{"formula": "SbGaSe2Te", "case": "sheet", "xc": "LDA", "remark": "doubtful", "electron affinity χ [eV]": 5.09}
{"formula": "V2O5 (divanadium pentoxide)", "sg": "Cc, No. 9", "case": "neutral point defect He_i, 28-atom supercell, V-rich conditions", "xc": "r2SCAN+D3(BJ)-ATM", "E_form [eV]": -0.03}
{"formula": "IrSbAs", "case": "(001) film, about 9 Å thick (on the ordered crystal's own axes), with Bi for the outermost As", "xc": "mBEEF", "electronic density of states near the Fermi level (within about 0.2 eV) [states/eV per atom]": 0.482}
{"formula": "W3Ir", "sg": "Pm-3n", "xc": "OFR2", "atomic volume [Å^3/atom]": 15.4}
{"formula": "L12 Mg3In", "xc": "PBEsol", "electronic density of states near the Fermi level (within about 0.4 eV) [states/eV per atom]": 0.394}
{"formula": "MgCu5", "sg": "C2/m, No. 12", "case": "(110) surface plane, 10.0 Å thick film", "xc": "r2SCAN", "electronic density of states near the Fermi level (within about 0.2 eV) [states/eV per atom]": 0.334}
{"formula": "AlSb (aluminium antimonide)", "case": "point defect Ta_Al, 1 in every 27 substituted", "xc": "LDA", "remark": "doubtful: it includes the strain energy of another functional's geometry", "substitutional energy [eV]": 3.40}
{"formula": "Pt7Cu", "sg": "Fm-3m, No. 225", "case": "point defect Zn_Pt (next to 12 Pt), 1 in every 28 substituted", "xc": "r2SCAN", "unit cell dimension a [Å]": 7.796, "average nearest-neighbor distance at the 12-coordinate dopant site [Å]": 2.728, "per-atom volume change ΔV/V_0 [%]": -0.375}